Calculated properties

Zr3Ag2PdAl3 in P-62m by BLYP => calculated energy gap 0.0 eV
Cu2AgMg3 in P-3m1 by TASK => density of states N(E) averaged over approximately E_F ± 0.2 eV 0.275 states/eV per atom
Cd2BaF6 in Immm by PET-MAD-S 1.6 (machine-learned potential) (remark: without LO-TO splitting) => ω_max(Γ) 384 cm⁻¹
ZrAl2BaO6 in P-3m1 by r2SCAN => direction-averaged hole mass m_h (harmonic mean) 1.405 m_0